{"formula": "dicalcium nitride", "sg": "R-3m, rhombohedral", "xc": "PBE+D3", "electronic density of states near the Fermi level (within about 0.2 eV) [states/eV per atom]": 0.305, "average electron speed at the Fermi level [10⁵ m/s]": 4.561}